DFT results

crystal & space group & case & functional & result \\
\hline
calcium ferrite-type In$_2$SrO$_4$ & - & - & r²SCAN & maximum first-shell In–neighbour separation r$_{max}$ 2.247 Å \\
In3Al2P4Sb & Imm2 & +0.8% uniaxial strain along [100] & HSE06 & maximum first-shell In–neighbour separation r$_{max}$ 2.754 Å; mean transverse normal strain -0.215 % \\
InSb-IV & Cmcm & -1.2% uniaxial strain along [001] & PBEsol & maximum first-shell In–neighbour separation r$_{max}$ 3.458 Å; mean transverse normal strain 0.246 % \\
In$_2$CuCa & No. 63 & at 0.5 GPa & r²SCAN & maximum first-shell In–neighbour separation r$_{max}$ 3.486 Å; relative change in volume ΔV/V$_0$ -0.863 % \\